compound	case	method	remark	impurity segregation energy from substitutional solution in bulk tungsten, energetically most favourable site (negative if bound) [eV]
Ag at the Σ3 (111)[1-10] symmetric tilt grain boundary of bcc W	1 solute atom per 0.70 nm²	r²SCAN	this method missed its lab check	-1.44